First-principles data

[PBEsol+D3(BJ)] tetragonal As1 Cd4 Cs1 P2 in P4/mmm, tetragonal: formation energy from the elements = -0.16 eV/atom
[DFT-PBEsol] orthorhombic Pb1 Si9 in Imm2, orthorhombic: density of states within about 0.2 eV of the Fermi energy = 0.070 states/eV per atom, Voigt–Reuss–Hill shear modulus = 49.20 GPa, aggregate Young's modulus Y (VRH) = 123.1 GPa, Poisson's ratio ν_H in the Hill approximation = 0.251, longitudinal sound speed in the polycrystalline material = 6.459 km s⁻¹, aggregate shear-wave velocity V_S = 3.723 km s⁻¹
[DFT-r2SCAN] tetragonal Pd1 Pt2 Sc1 in P4/mmm, tetragonal: density of states within about 0.4 eV of the Fermi energy = 0.671 states/eV per atom, highest zone-center phonon frequency of the computed cell = 229.3 cm-1
[MS-B86bl] orthorhombic B19 TiNi: density of states within about 0.2 eV of the Fermi energy = 0.937 states/eV per atom, average Fermi velocity = 2.842 10⁵ m/s